Simulation summary

Calculations on CdMnIn2Cl6 [R-3, No. 148] with HSE06 yield a calculated band gap of 3.58 eV.
Calculations on PaHTeBr [R3m, No. 160] with r2SCAN+rVV10 yield a unscreened plasma energy of free electrons of 0.64 eV, a least unscreened plasma energy over polarisations of 0.31 eV, a lowest plasmon of 11.15 eV, a sunlight absorbed by an opaque piece of 74 %, a daylight through a 10 nm film of 55 % and a width of hyperbolic range of 0.00 eV.
Calculations on the 119Sn Mössbauer spectrum of TlMnSnBr5 [C2/c] with r2SCAN+rVV10 yield an isomer shift against CaSnO3 or SnO2 (Sn) of 4.22 mm/s, a quadrupole splitting (Sn) of 0.67 mm/s, a field gradient Vzz (Sn) of -8.10 ×10²¹ V/m² and a field gradient's asymmetry (Sn) of 0.07.
With r2SCAN+rVV10, we obtain for In4SnBi4 [I4/m, No. 87] a reflectance (450 nm) of 77 %, a reflectance (550 nm) of 80 %, a reflectance (633 nm) of 80 % and a reflectance (650 nm) of 80 %.